[DFT-PBEsol] Cd2Mn3O8 in C2/m, No. 12: magnetic moment per atom = 0.69 Bohr magnetons per atom
[r2SCAN+rVV10] RuFe2Pd in P4/mmm, No. 123, -2.4% biaxial strain in the (001) plane (remark: doubtful): magnetic moment per atom = 0.00 Bohr magnetons per atom
[DFT-PBE] BiVBr6, two-dimensional structure, +2% uniaxial strain along a shortest lattice vector: magnetic moment per atom = 0.25 Bohr magnetons per atom
[optB88-vdW] MoVS4 in P-6m2, No. 187, on the lattice of MoVSe4: magnetic moment per atom = 0.14 Bohr magnetons per atom
[DFT-PBE] VSn2PtS8, two-dimensional structure, +1.6% biaxial strain in its plane: magnetic moment per atom = 0.08 Bohr magnetons per atom
[DFT-PBEsol] Ni6CuAl in P4/mmm, No. 123, +3.6% shear strain between [001] and [110]: magnetic moment per atom = 0.26 Bohr magnetons per atom
[AM05] manganese phosphorus trisulfide in C2/m, No. 12, +2% biaxial strain in the (001) plane: magnetic moment per atom = 0.00 Bohr magnetons per atom
[PBE+U] TiBiFe2O6 in R3, No. 146, -0.8% uniaxial strain along [0001]: magnetic moment per atom = 0.10 Bohr magnetons per atom
[DFT-PBEsol] B2 AgGd: magnetic moment per atom = 3.62 Bohr magnetons per atom
[PBE+U] Cs3Mn2O4 in Fddd, No. 70: magnetic moment per atom = 1.00 Bohr magnetons per atom
[RPBE] MoFeIr2B2 in Pmn21, No. 31, +2% biaxial strain in the (010) plane: magnetic moment per atom = 0.36 Bohr magnetons per atom
[DFT-PBEsol] RuCo2Cu in Cm, No. 8, +1.5% biaxial strain in the (100) plane: magnetic moment per atom = 0.89 Bohr magnetons per atom
[revPBE] B2 NiMn in Pm-3m, No. 221: magnetic moment per atom = 2.17 Bohr magnetons per atom
[AM05] Ca2CoWS6 in Fm-3m, No. 225, at 8 GPa: magnetic moment per atom = 0.07 Bohr magnetons per atom
[DFT-PBEsol] Ca3VS4 in Pm-3m, No. 221: magnetic moment per atom = 0.00 Bohr magnetons per atom
[DFT-PBE] V2O2ClBr, two-dimensional structure: magnetic moment per atom = 0.67 Bohr magnetons per atom